First-principles data

Q: What does r²SCAN+rVV10 give for the reaction SiH3CH3(g) → SiH2CH3* + H* (dissociative adsorption; SiH2CH3 goes to the Ge atom and H to the Si atom) at the two atoms of one dimer (bare Si and bare Ge) on clean Si(001)-2×1 (2.36 nm² cell)?
A: The Si-Ge distance at the transition state (a bond that the reaction forms) is 2.77 Å, the H-Si distance at the transition state (a bond that the reaction forms) is 1.57 Å, the Si-H distance at the transition state (a bond that the reaction breaks) is 1.83 Å and the lower bound on the transition state's imaginary frequency is 205 cm-1.